{"compound": "zirconium titanium vanadium nitride (ZrTi2VN4)", "space_group": "No. 166", "system": "(11-20) face, 6.0 Å slab", "method": "HISS", "vacuum work function [eV]": 3.0}
{"compound": "SrLa7 intermetallic", "space_group": "No. 71", "system": "(010) face, 11.4 Å slab", "method": "MS1", "vacuum work function [eV]": 2.8}
{"compound": "Mn5Ga6 intermetallic", "space_group": "No. 71", "system": "(001) face, 11.8 Å slab", "method": "GGA-PBEsol", "vacuum work function [eV]": 4.5}
{"compound": "barium copper arsenide (BaCuAs)", "space_group": "No. 109", "system": "(100) face, 11.0 Å slab", "method": "optB88-vdW", "vacuum work function [eV]": 3.3}
{"compound": "Sr2RhCuO6", "system": "(100) film, about 10 Å thick", "method": "LDA", "vacuum work function [eV]": 5.4}
{"compound": "NbMnAs", "space_group": "P-62m", "system": "(10-10) surface, 11.1 Å film", "method": "HSE12s", "remark": "not the ground state; doubtful", "vacuum work function [eV]": 3.9}
{"compound": "IrPd2Sn4 intermetallic", "system": "(10-11)-oriented film, around 11 Å in thickness, indices relative to the ordered structure's axes, outermost Sn exchanged for Pb", "method": "LDA", "vacuum work function [eV]": 4.2}
{"compound": "Co2AgCu intermetallic", "space_group": "No. 139", "system": "(100) face, 3.6 Å slab", "method": "HISS", "remark": "doubtful", "vacuum work function [eV]": 4.3}